Calculated properties

crystal & system & method & remark & result \\
\hline
breaking of the Ga-P bond in a cluster model of GaP, Ga(OH)₂(H₂O)-PH₂, on reaction with HF in the aqueous phase & 3 more waters included explicitly, 1 mol dm⁻³ etchant, proceeds directly with no adduct & PBE0-D3(BJ)/SMD//B3LYP-D4 & this method missed its lab check; the metal has fewer neighbors than in many solids, so may react far more easily than its film; the metal may hold too few waters; ωB97M-V's barriers on metals are below measured ones & Gibbs energy barrier at 25 °C (largest rise from the reactants or any minimum reached first, even off the path) 73.0 kJ/mol; log10 of the Eyring rate per bond in s⁻¹ (25 °C, 1 mol/L of etchant) 0.0 \\
Ge-Si bond oxidation by H₂O₂ + F⁻ (aqueous, SiGe cluster model GeH(SiH₃)₂-SiH₃) & 3 extra explicit H2O, preassociated etchant at 1 mol/L, multistep oxidation & ωB97M-V/SMD//B3LYP-D4 & this method missed its lab check; ωB97M-V's barriers for Ge and SiGe are far above those from measured etch rates & Gibbs energy barrier at 25 °C (largest rise from the reactants or any minimum reached first) 91.9 kJ/mol; log10 of the Eyring rate per bond in s⁻¹ (25 °C, 1 mol/L of preassociated etchant) -3.3 \\
the aqueous oxidation of the Si-Si bond of SiH2F-SiH3 (a cluster model of silicon) by ClO⁻ & 3 further explicit waters, etchant at 1 mol/L, multistep oxidation & PBE0-D3(BJ)/SMD//B3LYP-D4 & this method missed its lab check; rough, as its top isn't a saddle; only the oxidant's O transfer was searched, and its Cl transfer may be much faster & Gibbs energy barrier at 25 °C (largest rise from the reactants or any minimum reached first) 41.6 kJ/mol; log10 of the Eyring rate per bond in s⁻¹ (25 °C, 1 mol/L of etchant) 5.5 \\
breaking of the Si-O bond in a cluster model of SiO₂, Si(OH)₃-OSiH₃, on reaction with H₃PO₄ in the aqueous phase & microsolvated by 4 extra waters, 1 mol/L etchant, associative route & LC-ωPBE-D3(BJ)/SMD//B3LYP-D4 & this method missed its lab check & Gibbs energy barrier at 25 °C (largest rise from the reactants or any minimum reached first) 64.7 kJ/mol; log10 of the Eyring rate per bond in s⁻¹ (25 °C, 1 mol/L of etchant) 1.5 \\
Si(CH₃)(OH)₂–CH₃ + HF (aqueous Si–C cleavage, low-k organosilicate cluster model) & cluster + 3 explicit waters, 1 mol dm⁻³ etchant, competing non-lowest path, dissociative & PBE0-D3(BJ)/SMD//B3LYP-D4 & this method missed its lab check; rough, as a constrained structure stands in for a saddle & Gibbs energy barrier at 25 °C (largest rise from the reactants or any minimum reached first) 160.3 kJ/mol \\
the aqueous oxidation of the Si-H bond of Si(SiH3)3-H (a cluster model of silicon) by HO2⁻ & 4 further explicit waters, etchant at 1 mol/L, multistep oxidation & ωB97M-V/C-PCM//B3LYP-D4 & this method missed its lab check; probably too high, as this functional overestimates saddles with a long O-O bond & Gibbs energy barrier at 25 °C (largest rise from the reactants or any minimum reached first) 92.0 kJ/mol; log10 of the Eyring rate per bond in s⁻¹ (25 °C, 1 mol/L of etchant) -3.3 \\
Si–Si bond cleavage in Si(SiH₃)₃-SiH₃ (a cluster model of silicon) via acid hydrolysis with aqueous H₃O⁺ & 3 added explicit waters, c(etchant) = 1 mol/L, direct no-adduct path instead of the lowest path located & r2SCAN-D4/SMD//B3LYP-D4 & this method missed its lab check; probably too high, as the hydronium must stay beside the bond & Gibbs energy barrier at 25 °C (largest rise from the reactants or any minimum reached first) 215.6 kJ/mol \\
cleavage of the Si–C bond in Si(OSiH₃)(OH)₂-CH₃, a molecular model of low-k organosilicate glass, by aqueous HF + H₃O⁺ & associative mechanism, 3 additional explicit waters, preformed etchant complex at 1 mol/L & LC-ωPBE-D3(BJ)/SMD//B3LYP-D4 & this method missed its lab check & Gibbs energy barrier at 25 °C (largest rise from the reactants or any minimum reached first) 161.3 kJ/mol; log10 of the Eyring rate per bond in s⁻¹ (25 °C, 1 mol/L of preassociated etchant) -15.5 \\
the aqueous cleavage of the Si-Si bond of Si(SiH3)F2-SiH3 (a cluster model of silicon) by HF2⁻ & 2 further explicit waters, etchant at 1 mol/L, associative path & r2SCAN-D4/SMD//B3LYP-D4 & this method missed its lab check & Gibbs energy barrier at 25 °C (largest rise from the reactants or any minimum reached first) 57.6 kJ/mol; log10 of the Eyring rate per bond in s⁻¹ (25 °C, 1 mol/L of etchant) 2.7 \\
aqueous-phase Si–Ge bond scission by HF + H₃O⁺ in the SiGe model cluster Si(OH)₃-GeH₃ & associative mechanism, 3 additional explicit waters, preformed etchant complex at 1 mol/L & ωB97M-V/C-PCM//B3LYP-D4 & this method missed its lab check; ωB97M-V's barriers for Ge and SiGe are far above those from measured etch rates & Gibbs energy barrier at 25 °C (largest rise from the reactants or any minimum reached first) 90.9 kJ/mol; log10 of the Eyring rate per bond in s⁻¹ (25 °C, 1 mol/L of preassociated etchant) -3.1 \\
aqueous oxidation of the Si-P bond of SiH2(OH)-PH2 (a cluster model of phosphorus-doped silicon) by peracetic acid with HF & 3 further explicit waters, etchant at 1 mol/L, its parts already together, a second alternative to the lowest path found, multistep oxidation & LC-ωPBE-D3(BJ)/SMD//B3LYP-D4 & this method missed its lab check; the vibrations don't confirm a saddle & Gibbs energy barrier at 25 °C (largest rise from the reactants or any minimum reached first) 114.8 kJ/mol \\
Si–N bond cleavage in water of the SiON model cluster Si(OSiH₃)(NH₂)₂–NHSiH₃ by HF₂⁻ accompanied by NH₄⁺ & associative mechanism, 3 additional explicit waters, preformed etchant complex at 1 mol/L & r2SCAN-D4/SMD//B3LYP-D4 & this method missed its lab check; probably overstates the barrier, as another protonated group would leave first; another path, with a much lower barrier, may be taken instead; ωB97M-V's Si-N barriers are far below those from measured etch rates & Gibbs energy barrier at 25 °C (largest rise from the reactants or any minimum reached first) 53.1 kJ/mol; log10 of the Eyring rate per bond in s⁻¹ (25 °C, 1 mol/L of preassociated etchant) 3.5 \\